With PBE+D3(BJ), we obtain for an atomically thin sheet of rhombohedral bismuth(III) selenide in R3̄m (thickness of 2 layers) a ⟨dNN⟩ of 2.900 Å, an out-of-plane distance between the outermost atoms of 16.55 Å and an average layer-to-layer distance of 9.532 Å. With PBEsol, we obtain for the (101̄0) CoNi surface in R3̄m (d_slab = 3.5 Å) a ⟨dNN⟩ of 2.349 Å, a z_max − z_min of the slab's atomic positions of 2.628 Å and a shortest interatomic distance d_min of 2.302 Å.